{"compound": "HgGaSeBr", "space_group": "P3m1", "method": "r2SCAN+rVV10", "m*_DOS (electrons) [m_e]": 0.19, "effective density of states in the conduction band at 300 K [cm⁻³]": 2.1e+18, "energy difference between the first and second conduction bands [eV]": 2.58, "effective mass of a hole (m*_h) [m_e]": 0.70, "hole DOS mass m_dh [m_e]": 1.1, "valence band effective density of states N_v at 300 K [cm⁻³]": 2.7e+19}
{"compound": "KCrSnO4", "space_group": "Pm", "method": "r2SCAN+U", "m*_DOS (electrons) [m_e]": 0.52, "effective density of states in the conduction band at 300 K [cm⁻³]": 9.4e+18, "energy separation to the next conduction band of the same spin [eV]": 0.52, "effective mass of a hole (m*_h) [m_e]": 7.5, "hole DOS mass m_dh [m_e]": 14, "valence band effective density of states N_v at 300 K [cm⁻³]": 1.3e+21}
{"compound": "Pb4RhSb3O13", "space_group": "R3m", "method": "DFT-r2SCAN", "m*_DOS (electrons) [m_e]": 0.32, "effective density of states in the conduction band at 300 K [cm⁻³]": 4.5e+18, "energy difference between the first and second conduction bands [eV]": 1.74, "effective mass of a hole (m*_h) [m_e]": 1.9, "hole DOS mass m_dh [m_e]": 3.5, "valence band effective density of states N_v at 300 K [cm⁻³]": 1.7e+20}
{"compound": "BiCrF5", "space_group": "C2/c", "method": "r2SCAN+U", "m*_DOS (electrons) [m_e]": 3.6, "effective density of states in the conduction band at 300 K [cm⁻³]": 1.7e+20, "energy separation to the next conduction band of the same spin [eV]": 0.08, "effective mass of a hole (m*_h) [m_e]": 12, "hole DOS mass m_dh [m_e]": 11, "valence band effective density of states N_v at 300 K [cm⁻³]": 8.9e+20}
{"compound": "Y2HgOsO8", "space_group": "Cmmm", "method": "DFT-r2SCAN", "m*_DOS (electrons) [m_e]": 1.3, "effective density of states in the conduction band at 300 K [cm⁻³]": 3.9e+19, "energy difference between the first and second conduction bands [eV]": 0.41, "effective mass of a hole (m*_h) [m_e]": 0.49, "hole DOS mass m_dh [m_e]": 2.1, "valence band effective density of states N_v at 300 K [cm⁻³]": 7.6e+19}
{"compound": "K2SmBiSe4", "space_group": "P2/m", "method": "r2SCAN+rVV10", "m*_DOS (electrons) [m_e]": 0.64, "effective density of states in the conduction band at 300 K [cm⁻³]": 1.3e+19, "energy difference between the first and second conduction bands [eV]": 0.45, "effective mass of a hole (m*_h) [m_e]": 1.1, "hole DOS mass m_dh [m_e]": 3.9, "valence band effective density of states N_v at 300 K [cm⁻³]": 1.9e+20}
{"compound": "CaCd3O4", "space_group": "Cmmm", "method": "DFT-r2SCAN", "m*_DOS (electrons) [m_e]": 0.20, "effective density of states in the conduction band at 300 K [cm⁻³]": 2.3e+18, "energy difference between the first and second conduction bands [eV]": 4.47, "effective mass of a hole (m*_h) [m_e]": 0.91, "hole DOS mass m_dh [m_e]": 2.8, "valence band effective density of states N_v at 300 K [cm⁻³]": 1.2e+20}
{"compound": "AgGaCl5", "space_group": "C2/c", "method": "r2SCAN+rVV10", "m*_DOS (electrons) [m_e]": 7.9, "effective density of states in the conduction band at 300 K [cm⁻³]": 5.6e+20, "energy separation to the next conduction band of the same spin [eV]": 0.00, "effective mass of a hole (m*_h) [m_e]": 9.2, "hole DOS mass m_dh [m_e]": 13, "valence band effective density of states N_v at 300 K [cm⁻³]": 1.1e+21}
{"compound": "C10H18P2Pb", "space_group": "C2/c", "method": "r2SCAN+rVV10", "m*_DOS (electrons) [m_e]": 0.98, "effective density of states in the conduction band at 300 K [cm⁻³]": 2.4e+19, "energy difference between the first and second conduction bands [eV]": 0.53, "effective mass of a hole (m*_h) [m_e]": 1.3, "hole DOS mass m_dh [m_e]": 2.3, "valence band effective density of states N_v at 300 K [cm⁻³]": 8.8e+19}
{"compound": "SrFe2(SO3)4", "space_group": "P2/m", "method": "r2SCAN+U", "m*_DOS (electrons) [m_e]": 14, "effective density of states in the conduction band at 300 K [cm⁻³]": 1.4e+21, "energy separation to the next conduction band of the same spin [eV]": 0.05, "effective mass of a hole (m*_h) [m_e]": 5.5, "hole DOS mass m_dh [m_e]": 5.1, "valence band effective density of states N_v at 300 K [cm⁻³]": 2.9e+20}
{"compound": "C11H13FO4", "space_group": "C2", "method": "r2SCAN+rVV10", "m*_DOS (electrons) [m_e]": 8.9, "effective density of states in the conduction band at 300 K [cm⁻³]": 6.7e+20, "energy difference between the first and second conduction bands [eV]": 0.08, "effective mass of a hole (m*_h) [m_e]": 8.2, "hole DOS mass m_dh [m_e]": 11, "valence band effective density of states N_v at 300 K [cm⁻³]": 9.2e+20}
{"compound": "CsAgSrBr4", "space_group": "P2_1/m", "method": "r2SCAN+rVV10", "m*_DOS (electrons) [m_e]": 0.37, "effective density of states in the conduction band at 300 K [cm⁻³]": 5.8e+18, "energy difference between the first and second conduction bands [eV]": 1.25, "effective mass of a hole (m*_h) [m_e]": 1.6, "hole DOS mass m_dh [m_e]": 3.5, "valence band effective density of states N_v at 300 K [cm⁻³]": 1.6e+20}
{"compound": "NaLaNb2O7", "space_group": "I-4m2", "method": "DFT-r2SCAN", "m*_DOS (electrons) [m_e]": 1.5, "effective density of states in the conduction band at 300 K [cm⁻³]": 4.5e+19, "energy difference between the first and second conduction bands [eV]": 0.03, "effective mass of a hole (m*_h) [m_e]": 3.1, "hole DOS mass m_dh [m_e]": 6.0, "valence band effective density of states N_v at 300 K [cm⁻³]": 3.7e+20}
{"compound": "MnSn2Cl6", "space_group": "P4_2/mnm", "method": "r2SCAN+U+rVV10", "m*_DOS (electrons) [m_e]": 2.0, "effective density of states in the conduction band at 300 K [cm⁻³]": 7.1e+19, "energy separation to the next conduction band of the same spin [eV]": 0.01, "effective mass of a hole (m*_h) [m_e]": 1.9, "hole DOS mass m_dh [m_e]": 2.2, "valence band effective density of states N_v at 300 K [cm⁻³]": 8.2e+19}
{"compound": "K2PdH4", "space_group": "I4/mmm", "method": "DFT-r2SCAN", "m*_DOS (electrons) [m_e]": 1.0, "effective density of states in the conduction band at 300 K [cm⁻³]": 2.5e+19, "energy difference between the first and second conduction bands [eV]": 1.21, "effective mass of a hole (m*_h) [m_e]": 8.9, "hole DOS mass m_dh [m_e]": 16, "valence band effective density of states N_v at 300 K [cm⁻³]": 1.6e+21}
{"compound": "Ge3As4", "space_group": "P-43m", "method": "DFT-r2SCAN", "m*_DOS (electrons) [m_e]": 0.49, "effective density of states in the conduction band at 300 K [cm⁻³]": 8.7e+18, "energy difference between the first and second conduction bands [eV]": 0.00, "effective mass of a hole (m*_h) [m_e]": 0.36, "hole DOS mass m_dh [m_e]": 2.5, "valence band effective density of states N_v at 300 K [cm⁻³]": 9.7e+19}
{"compound": "RbLi2Be2H7", "space_group": "Pnma", "method": "DFT-r2SCAN", "m*_DOS (electrons) [m_e]": 1.1, "effective density of states in the conduction band at 300 K [cm⁻³]": 3e+19, "energy difference between the first and second conduction bands [eV]": 0.00, "effective mass of a hole (m*_h) [m_e]": 2.1, "hole DOS mass m_dh [m_e]": 2.1, "valence band effective density of states N_v at 300 K [cm⁻³]": 7.8e+19}
{"compound": "K5USe5", "space_group": "C2/m", "method": "r2SCAN+rVV10", "m*_DOS (electrons) [m_e]": 8.7, "effective density of states in the conduction band at 300 K [cm⁻³]": 6.4e+20, "energy separation to the next conduction band of the same spin [eV]": 0.07, "effective mass of a hole (m*_h) [m_e]": 14, "hole DOS mass m_dh [m_e]": 15, "valence band effective density of states N_v at 300 K [cm⁻³]": 1.5e+21}
{"compound": "bismuth sesquioxide", "space_group": "P1", "method": "DFT-r2SCAN", "m*_DOS (electrons) [m_e]": 1.4, "effective density of states in the conduction band at 300 K [cm⁻³]": 4.1e+19, "energy difference between the first and second conduction bands [eV]": 0.35, "effective mass of a hole (m*_h) [m_e]": 4.4, "hole DOS mass m_dh [m_e]": 4.8, "valence band effective density of states N_v at 300 K [cm⁻³]": 2.6e+20}
{"compound": "Rb2K3S3", "space_group": "I4/m", "method": "r2SCAN+rVV10", "m*_DOS (electrons) [m_e]": 5.1, "effective density of states in the conduction band at 300 K [cm⁻³]": 2.9e+20, "energy difference between the first and second conduction bands [eV]": 2.57, "effective mass of a hole (m*_h) [m_e]": 7.4, "hole DOS mass m_dh [m_e]": 6.6, "valence band effective density of states N_v at 300 K [cm⁻³]": 4.2e+20}
{"compound": "NaRaCuF6", "space_group": "P312", "method": "DFT-r2SCAN", "m*_DOS (electrons) [m_e]": 23, "effective density of states in the conduction band at 300 K [cm⁻³]": 2.7e+21, "energy separation to the next conduction band of the same spin [eV]": 0.00, "effective mass of a hole (m*_h) [m_e]": 40, "hole DOS mass m_dh [m_e]": 21, "valence band effective density of states N_v at 300 K [cm⁻³]": 2.5e+21}
{"compound": "Ra4NpN5", "space_group": "I4", "method": "DFT-r2SCAN", "m*_DOS (electrons) [m_e]": 5.1, "effective density of states in the conduction band at 300 K [cm⁻³]": 2.9e+20, "energy difference between the first and second conduction bands [eV]": 0.46, "effective mass of a hole (m*_h) [m_e]": 1.0, "hole DOS mass m_dh [m_e]": 3.5, "valence band effective density of states N_v at 300 K [cm⁻³]": 1.6e+20}
{"compound": "C19H18N2", "space_group": "P-1", "method": "r2SCAN+rVV10", "m*_DOS (electrons) [m_e]": 12, "effective density of states in the conduction band at 300 K [cm⁻³]": 1e+21, "energy difference between the first and second conduction bands [eV]": 0.11, "effective mass of a hole (m*_h) [m_e]": 3.3, "hole DOS mass m_dh [m_e]": 6.4, "valence band effective density of states N_v at 300 K [cm⁻³]": 4.1e+20}
{"compound": "RaSrBiAt", "space_group": "R3m", "method": "r2SCAN+rVV10", "m*_DOS (electrons) [m_e]": 0.15, "effective density of states in the conduction band at 300 K [cm⁻³]": 1.5e+18, "energy difference between the first and second conduction bands [eV]": 1.49, "effective mass of a hole (m*_h) [m_e]": 2.0, "hole DOS mass m_dh [m_e]": 3.1, "valence band effective density of states N_v at 300 K [cm⁻³]": 1.4e+20}